orthorhombic AgY<sub>4</sub>Te<sub>3</sub> (Cmmm) was studied in r²SCAN+rVV10, where its calculated E<sub>g</sub> (with SOC) equals 0.00 eV.
Within r2SCAN, orthorhombic In<sub>5</sub>Hf<sub>6</sub>Sb (Cmmm) is found to have a calculated E<sub>g</sub> (with SOC) of 0.00 eV.